Computed values

## TaSbF (P3m1, No. 156)
PBE+rVV10L results
N(E) within ~0.2 eV of EF: 0.366 states/eV per atom
average Fermi velocity: 5.945 10⁵ m/s

## Zr2Nb3C2N3 (R3m, No. 160), under 3 GPa
r2SCAN+rVV10 results
N(E) within ~0.2 eV of EF: 0.323 states/eV per atom